DFT results

orthorhombic CaLiBr3 (Imm2, orthorhombic) by r2SCAN → electronic contribution to the dielectric constant 3.01, frequency of the softest optical mode at the Brillouin-zone center 54 cm-1, highest zone-centre vibrational frequency including the LO shift 281 cm-1, mean infrared-active phonon frequency 78 cm-1
monoclinic Li8GeO6 (Cm, monoclinic) by a calculation of effective masses (r²SCAN on HSE06's structure, without spin-orbit coupling) → lowest hole effective mass in any crystal direction 3.68 mₑ, hole effective mass in the heaviest direction 11.94 mₑ, energy separation between the highest and second-highest valence bands at the VBM k-point 0.15 eV, minimum CB to CB+1 separation ΔE_min around the CBM 2.96 eV, smallest separation ΔE_min to the next band for near-edge hole states 0.00 eV
ThP2 (Pnma) by r²SCAN+rVV10 → mass density 7.46 g/cc, decomposition energy (negative if stable) 24 meV per atom, cohesive energy Ec 5.76 eV per atom, DOS at EF 0.12 per eV per atom
cubic Ni3ScB (Pm-3m, cubic) by r2SCAN → cell volume per atom 11.7 Å³ per atom
SrGeTeO6 (P312) by r2SCAN → ratio of the largest to the smallest principal lattice thermal conductivity at 300 K calculated with r2SCAN 2.2, κ_lat along the lowest-conductivity axis (T = 300 K, r²SCAN) 5.70 W/(m·K), mean relative spectral width of the phonon modes at 300 K from Boltzmann transport theory at the r²SCAN level 1.1 %, highest principal lattice thermal conductivity (LTC) at 300 K from an r2SCAN phonon BTE calculation 12.34 W/(m·K), phonon MFP at 50% of cumulative κL at 300 K from the Boltzmann transport equation with r2SCAN 35.1 nm, isotropic average of the lattice thermal conductivity tensor at 300 K without isotopic disorder (phonon Boltzmann equation, r2SCAN meta-GGA) 10.31 W/(m·K)
orthorhombic MnNi3O4 (Cmmm, orthorhombic) by a learned potential, quasi-harmonic to first order, on a structure that the potential relaxed and DFT didn't → MLIP-predicted CLTE at T = 300 K, averaged over the three axes 10.1 ppm/°C, average linear CTE (300–1000 K, MLIP) 11.7 ppm/°C, thermodynamic Grüneisen parameter at 300 K computed with a machine-learned interatomic potential 1.65, constant-volume temperature derivative of pressure at 300 K from a machine-learned force field 5.91 MPa/K, linear thermal expansion coefficient along the a axis at 300 K from a machine-learning potential 9.6 ppm/°C, linear thermal expansivity parallel to b at T = 300 K (machine-learned force field) 10.4 ppm/°C
tetragonal Ga2MgTe4 (I-4, tetragonal) by r2SCAN → electronic contribution to the dielectric constant 7.73
tetragonal CaLi2SiO4 (I-42m, tetragonal) by G0W0 from r²SCAN → minimum direct G0W0 band gap (r2SCAN starting point) 9.09 eV, G₀W₀/r²SCAN gap difference Eg(direct) − Eg(fundamental) 0.48 eV